Simulation summary

r²SCAN gives a (101̄)-oriented surface of LiIO₄ (lithium periodate) (space group P2₁/c, #14) (top layer half a plane of O, then half a plane of O, O, O, I, 2 Li, I, O, O, 2 O, 2 O and O, from the bulk band edges) a CBM depth below vacuum of 6.45 eV.

HSE06 gives a (010)-oriented surface of mercury cadmium telluride (HgCdTe₂) (space group Pmn2₁, #31) (top layer half a plane of HgTe, then HgTe, from the bulk band edges) a CBM depth below vacuum of 4.70 eV.

HSE06 gives a (301̄)-oriented surface of cadmium zinc sulfide (CdZnS₂) (space group Cm, #8) (top layer S, then Cd₂Zn₂S₃, from the bulk band edges) a CBM depth below vacuum of 4.09 eV.

r²SCAN gives a (100)-oriented surface of tetragonal barium magnesium disilicate (top layer O, then Ba, from the bulk band edges) a CBM depth below vacuum of 1.52 eV.

r2SCAN+rVV10 gives the (0001) surface of Ge2Sb2Se5 (space group P-3m1) (ending in Se over Sb, from the bulk band edges) a CBM depth below vacuum of 4.57 eV.

r²SCAN gives a (100)-oriented surface of tetragonal lanthanum vanadate (space group I4₁/amd, #141) (top layer O, then LaVO₂, from the bulk band edges) a CBM depth below vacuum of 4.14 eV.

r2SCAN+U predicts that a (110)-oriented surface of rutile nickel(II) fluoride (top layer F, then Ni₂F₂, from the bulk band edges) has a CBM depth below vacuum of 4.03 eV.

r²SCAN gives the (110) surface of Cu4SiP8 (space group I41/a) (ending in Cu over P, Cu and P, from the bulk band edges) a CBM depth below vacuum of 4.21 eV.